Simulation summary

1. rock-salt tin(II) telluride, +1% uniaxial strain along [110]: HISS+SOC calculated band gap 0.0 eV [experiment: unstrained SnTe (Fm-3m): band gap = 0.18 eV]